Calculated properties

- adlayer of TaCp on N-terminated ε-TaN(10-11), simulation cell of 1.96 nm² in the surface plane: rev-vdW-DF2 (remark: not checked against measurements) average formation energy per adsorbed species at 3.6 per square nanometre, referred to solid tantalum and the gases CH4 and H2 4.03 eV, average formation energy per adsorbed species at 4.1 per square nanometre, referred to solid tantalum and the gases CH4 and H2 4.19 eV
- FeCl2 (10-14), reaction Fe* + Cl* + Hacac(g) → Fe(acac)* + HCl(g) at a top Fe atom (originally bonded to 5 Cl), lateral cell area of 1.50 nm²: RPBE//r²SCAN+rVV10 (remark: not checked against measurements; its electronic state is in doubt) ligand uptake energy (negative = exothermic) 0.73 eV
- a shorted capacitor of wurtzite Al0.67Sc0.33N (0001) between Al(111) electrodes, 8 cation planes thick, ordered alloy with zigzag chains of the rarer cation, fcc Al strained to fit the film, abrupt single-domain model, with 1/3 H added for each outermost cation at its top interface: LDA on r²SCAN+rVV10 geometries (remark: not checked against measurements; an electrode reconstructed) difference in electron barrier height averaged over both contacts (upward minus downward polarisation) -0.22 eV, energy difference between polarization states (up minus down) -0.01 J/m^2
- gas-phase dissociative ionization e⁻ + RuCpEt → RuEt⁺ (rearranged) + Cp + 2 e⁻: PBE0-D3(BJ)//ωB97X-D3(BJ) (remark: not checked against measurements) thermodynamic threshold energy at 0 K 10.77 eV
- HfO2 (space group Pca2_1, orthorhombic), interstitial Be atom (Be_i), lowest-energy structure on the migration pathway: HSE06 (remark: not checked against measurements) Ω_rel for q = +2 with EF at the valence-band maximum 4.8 Å³, Ω_rel for q = +2 with EF at the conduction-band minimum 7.6 Å³
- the Σ27 (115)[1-10] symmetric tilt grain boundary in CsCl-type RuAl: PBEsol (remark: not checked against measurements) grain boundary formation energy 1.740 J/m^2
- aqueous reaction in which H2O2 oxidizes the germanium cluster model Ge(GeH3)3-H at its Ge–H bond, oxidation in a single elementary step, 1 molar etchant, 3 more waters included explicitly: ωB97M-V/SMD//B3LYP-D4 (remark: this method missed its lab check; probably too high, as this functional overestimates saddles with a long O-O bond) Gibbs energy of activation Δ‡G from separate reactants (T = 25 °C, making Ge–O and H–O, breaking Ge–H and O–O, transferring 4 H) 152.2 kJ mol⁻¹
- Ta (space group Im-3m), free-standing 1.4 nm thick (110) film, 6 atomic layers, 300 K, current along [1-1-1]: r2SCAN (remark: not checked against measurements) ballistic conductance per unit width for a Fermi level shift of -0.2 eV 25.6 G₀/nm, ballistic conductance per unit width for a Fermi level shift of -0.1 eV 24.5 G₀/nm, ballistic conductance per unit width for a Fermi level shift of +0.1 eV 24.1 G₀/nm, ballistic conductance per unit width for a Fermi level shift of +0.2 eV 22.6 G₀/nm
- surface-bound Ru(CH3C(O)CHC(CH2)O) on ruthenium (10-11): rev-vdW-DF2 intra-adsorbate Ru–O bond length 1.97 angstrom
- wurtzite AlN with Sc on 25% of the cation sites, (0001) film at +3% biaxial strain, one quasi-random Al36Sc12N48 cell, uniform polarization reversal through the layered hexagonal structure: PBEsol spontaneous polarisation along c, taken as half the switched charge 92.8 μC/cm2
- amorphous InGaZnO4, O atom (bonded to 2 In and 2 Ga; 3.79 Å from the defect) at interstitial H (charge -1; as a hydroxyl; nearest metals Ga at 2.4 Å, Zn at 2.7 Å, In at 2.7 Å, Ga at 2.9 Å and Ga at 3.0 Å): LAK on r²SCAN geometries (remark: such values missed their lab check; a learned potential made the glass; metals trap two of the electrons, and in HSE06 such forms are almost never as stable as charge +1; includes a lasting rearrangement of the glass) ¹⁷O C_Q 2.68 MHz
- the gas-phase dissociative electron attachment e⁻ + CH2FCH=CH2 → allyl + F⁻, parent molecule: 3-fluoropropene, allyl: allyl radical: CCSD(T)//ωB97X-D3(BJ) (remark: not checked against measurements) thermodynamic threshold energy at 0 K 0.80 eV
- amorphous In-Zn oxide (In:Zn = 1:3), In atom (with a share of the trapped electrons; neighbours O at 2.20, 2.21, 2.32 and 2.32 Å; nearest metal Zn at 2.87 Å; 1.9 Å from the defect) at an O vacancy (charge 0; the missing O was bonded to 1 In and 3 Zn; nearest metals Zn at 1.7 Å, In at 1.9 Å, Zn at 1.9 Å, Zn at 2.2 Å and Zn at 3.0 Å): r2SCAN (remark: not checked against measurements; a learned potential made the glass; it may ionize in a larger cell; with the core hole its sign may differ) In 1s XPS binding energy shift (initial-state approximation) referenced to the mean of all In sites in the defect-free film 0.16 eV, initial-state In 1s core-level shift (CLS) from the same atom's binding energy in the pristine structure 0.03 eV
- bare α-Al2O3(0001), C atom (bonded to 3 H and C; one of 8 alike) of intact adsorbed Ti(OiPr)4, coverage 0.73 per nm²: r²SCAN+rVV10 interatomic distance between bonded C and H atoms 1.09 angstrom, carbon–carbon bond length 1.51 angstrom, height h above the top non-H atom of the adsorbate-free slab 3.2 angstrom
- clean Si0.5Ge0.5(001)-2×1, reaction SiH4(g) → SiH3* + H* (dissociative adsorption) at the two atoms of one dimer (bare Si and bare Si), 2.46 nm² cell: transition-state theory on RPBE//r²SCAN+rVV10 (remark: r2SCAN+rVV10 missed its lab check on barriers; one random arrangement of the alloy) log10(rate/s⁻¹) per free site from the gas at 1 Torr, 400 °C -0.5, log10(rate/s⁻¹) per free site from the gas at 1 Torr, 600 °C 0.3, log10(rate/s⁻¹) per free site from the gas at 1 Torr, 800 °C 0.9, log10(rate/s⁻¹) per free site from the gas at 1 Torr, 1000 °C 1.3
- gas-phase dissociative electron attachment e⁻ + EtCOOH → CH3CH2CO⁻ + OH, parent molecule: propionic acid: ωB97M-V//ωB97X-D3(BJ) (remark: not checked against measurements) thermodynamic threshold energy at 0 K 4.27 eV
- OH-terminated α-cristobalite SiO2(101) bearing 4.9 single Si–OH groups per square nanometer, surface O atom (bonded to Si, and to Hf of the adsorbate; 0.1 Å above the adsorbate-free surface's top heavy atom) beside the adsorbed product of the step O-Hf(MeCp)2(OMe)* + H2O → O-Hf(MeCp)(OH)(OMe)* + MeCpH (earlier: Hf(MeCp)2Me(OMe) binds at O-H and loses Me as CH4), coverage = 0.61/nm2: r²SCAN ΔSCF on r²SCAN+rVV10 geometries (remark: its lab check passed, but had no case like this; the product may have lower forms) O 1s binding energy (referenced to the vacuum level of the adsorbate-free surface, calibrated to one measured line) 536.82 eV, O 1s BE shift from the substrate signal -1.15 eV, initial-state contribution to the O 1s core-level shift relative to the substrate peak -0.56 eV, final-state term of ΔEB(O 1s) relative to the substrate peak -0.59 eV
- HfCl4 on clean Ti(0001), adsorbed as the whole molecule, 0.84 per square nanometre: r²SCAN+rVV10 (remark: this method missed its lab check; may include a change of the slab's magnetic state; the slab's magnetism is unchecked; the slab's magnetism is probably much exaggerated; at best metastable, as a reacted form is lower in r2SCAN+rVV10) adsorption energy E_ads (negative = exothermic) -4.27 eV
- amorphous oxide of Ga and Zn in the atomic ratio 1:1, Ga atom (bonded to 4 O; 3.48 Å from the defect) at interstitial H (charge +1; as a hydroxyl; nearest metals Zn at 2.3 Å, Zn at 2.4 Å, Zn at 2.5 Å, Zn at 2.8 Å and Zn at 3.2 Å): r2SCAN (remark: such values missed their lab check; a learned potential made the glass) C_Q(⁷¹Ga) -7.4 MHz, quadrupolar asymmetry parameter ηQ 0.83
- 4H-SiC, substitutional S impurity at the Si site (SSi), k configuration on the Si sublattice, M(q = +2) = 0 μ_B, M(q = +1) = 1 μ_B: HSE06 + one-dimensional multiphonon theory (remark: the same atoms are lower as another defect; the carrier changes its orbital on the way; from an extrapolated curve; such values missed their lab check badly, and real capture can be far faster) direct nonradiative multiphonon electron capture cross section at T = 300 K, initial charge state +2 7.8e-14 cm², direct nonradiative multiphonon electron capture cross section at T = 150 K, initial charge state +2 1.6e-13 cm², direct nonradiative multiphonon electron capture cross section at T = 450 K, initial charge state +2 4.8e-14 cm², Cn (300 K, direct multiphonon capture, defect charge q = +2 before capture) 1.5e-06 cm³/s, apparent activation energy for thermally activated electron capture, from σn(T) near 300 K, capture at charge +2 -0.03 eV
- amorphous In-Ga-Zn oxide (In:Ga:Zn = 5:1:3), O atom (bonded to 1 In and 2 Ga at 1.87 to 2.15 Å), defect-free, quenched sample 4: r²SCAN with semicore states (remark: such values missed their lab check; a learned potential made the glass) ¹⁷O C_Q 4.71 MHz
- gas-phase dissociative ionization e⁻ + FeCp(OH) → Fe(OH)⁺ + Cp + 2 e⁻: ωB97M-V//ωB97X-D3(BJ) (remark: not checked against measurements) thermodynamic threshold energy at 0 K 11.17 eV
- oxygen vacancy in amorphous indium–gallium–zinc oxide (In:Ga:Zn atomic ratio 4:1:1), Δμ = 0 relative to ½O2, EF = CBM, sample 2 with 174 atoms: DD-PBE0 (remark: a learned potential made the glass; not checked against measurements) lowest defect formation energy over all sites, charge state 0 2.39 eV
- otherwise clean GaN(10-10) at ε∥ = +3.0%, reaction H* + H* → H2(g) (recombinative desorption) at two bonded surface atoms (Ga-H and N-H), 1.40 nm² slab cell: transition-state theory on HSE06-D3(BJ)//r²SCAN+rVV10 (remark: r2SCAN+rVV10 missed its lab check on barriers) log10 of the rate constant in s⁻¹ at 700 °C 1.3, log10 of the rate constant in s⁻¹ at 900 °C 3.4, log10 of the rate constant in s⁻¹ at 1100 °C 4.9